Calculated properties

orthorhombic Co1 Pt6 W1 (Fmmm, orthorhombic) by EAM (force field) (remark: without LO-TO splitting) => highest Γ-point phonon frequency 207 cm-1
rhombohedral Pd3 Te8 (R-3, rhombohedral) by MACE-MPA-0 (machine-learned potential) (remark: without LO-TO splitting) => highest Γ-point phonon frequency 152 cm-1
Sn3Sc2Se6 (P-31m) by MACE-MPA-0 (machine-learned potential) (remark: without LO-TO splitting) => highest Γ-point phonon frequency 214 cm-1
KNp2Te6 (Immm) by SevenNet-l3i5 (machine-learned potential) (remark: without LO-TO splitting) => highest Γ-point phonon frequency 157 cm-1
tetragonal Ba4 Ge1 (I4/m, tetragonal) by DFT (PBEsol) (remark: without LO-TO splitting) => highest Γ-point phonon frequency 129 cm-1
tetragonal Al2 Au1 Li1 Se4 (I-42m, tetragonal) by BLYP (remark: without LO-TO splitting) => highest Γ-point phonon frequency 380 cm-1
trigonal Cu3 La1 Sb2 (P-3m1, trigonal) by PET-OMat-S (machine-learned potential) (remark: without LO-TO splitting) => highest Γ-point phonon frequency 174 cm-1
monoclinic As1 B4 N2 P1 (Cm, monoclinic) by PET-OMat-S (machine-learned potential) (remark: without LO-TO splitting) => highest Γ-point phonon frequency 1183 cm-1
cubic Ag3 P1 S4 (P-43m, cubic) by DFT (PBEsol) (remark: without LO-TO splitting) => highest Γ-point phonon frequency 466 cm-1
orthorhombic Hf1 Ir1 Si1 (Pnma, orthorhombic) by DFT (PBEsol) (remark: without LO-TO splitting) => highest Γ-point phonon frequency 408 cm-1
tetragonal As1 Br2 Cl1 Sr3 (P4/mmm, tetragonal) by MACE-MPA-0 (machine-learned potential) (remark: without LO-TO splitting) => highest Γ-point phonon frequency 153 cm-1
CsKOsO4 (I-4) by r2SCAN meta-GGA (remark: without LO-TO splitting) => highest Γ-point phonon frequency 890 cm-1
rhombohedral Lu3 Sb8 Y5 (R-3m, rhombohedral) by MACE-MPA-0 (machine-learned potential) (remark: without LO-TO splitting) => highest Γ-point phonon frequency 169 cm-1
RbKZnS (F-43m) by AM05 (remark: without LO-TO splitting) => highest Γ-point phonon frequency 125 cm-1
cubic Cu1 Nb1 (Pm-3m, cubic) by DFT-LDA (remark: without LO-TO splitting) => highest Γ-point phonon frequency 165 cm-1
Ir7Ag (Fm-3m) by MACE-MPA-0 (machine-learned potential) (remark: without LO-TO splitting) => highest Γ-point phonon frequency 203 cm-1
trigonal Hf2 S4 Se2 Ti1 (P3m1, trigonal) by PET-MAD-S 1.6+D3(BJ) (machine-learned potential) (remark: without LO-TO splitting) => highest Γ-point phonon frequency 355 cm-1
TaHf2C2 (R-3m) by MACE-MPA-0 (machine-learned potential) (remark: without LO-TO splitting) => highest Γ-point phonon frequency 608 cm-1
monoclinic C16H6N4O4 (P21, monoclinic), external pressure of 6 GPa by HSE06+D3(BJ) (remark: doubtful: the cell isn't fully relaxed; without LO-TO splitting) => highest Γ-point phonon frequency 3393 cm-1
trigonal C1 N1 V1 W1 (P3m1, trigonal) by PET-MAD-S 1.6 (machine-learned potential) (remark: without LO-TO splitting) => highest Γ-point phonon frequency 674 cm-1
V6Cr5Ga (Immm) by DFT (PBEsol) (remark: without LO-TO splitting) => highest Γ-point phonon frequency 345 cm-1
monoclinic C30H10F6N2O4S2 (P21/c, monoclinic), external pressure of 2 GPa by rVV10 (remark: without LO-TO splitting) => highest Γ-point phonon frequency 3185 cm-1
tetragonal ordered TiTa0.5Nb0.5CuAl5 (I4/mmm, tetragonal) by HSE06 hybrid DFT (remark: without LO-TO splitting) => highest Γ-point phonon frequency 393 cm-1
tetragonal Bi1 Ca4 Cl1 Se2 (I4/mmm, tetragonal) by DFT (PBEsol) (remark: without LO-TO splitting) => highest Γ-point phonon frequency 231 cm-1